Compound	Space group	System	Method	Result
211 MAX phase AlZr2C	-	(11-20)-oriented surface, 8.2 Å film	r²SCAN	E_vac − EF 2.9 eV
Al2AgPd4Li	R-3m, #166	-	vdW-DF-cx	electronic density of states near the Fermi level (within about 0.4 eV) 0.366 states/eV per atom